First-principles data

Q: What does DFT (PBEsol) give for Na3VO4 (I-42m) (+0.8% biaxial strain in the (001) plane) (remark: without LO-TO splitting)?
A: The top zone-centre optical mode is 820 1/cm.

Task: estimate the DFT (PBE) result for the lanthanum lutetium gallium oxide LaLuGa$_2$O$_6$ (#123).
Answer: atomic volume 11.5 Å^3/atom

Q: What does r2SCAN meta-GGA give for the cesium platinum telluride CsPt$_2$Te$_3$ (#166)?
A: The atomic volume is 33.9 Å^3/atom.

Task: estimate the HSE06 hybrid DFT result for half-Heusler ScPtSb (F-43m).
Answer: computed band-gap energy 0.92 eV